First-principles data

Task: estimate the M06-2X result for GaAlAs<sub>2</sub> in P2/m, monoclinic.
Answer: calculated electronic band gap 2.68 eV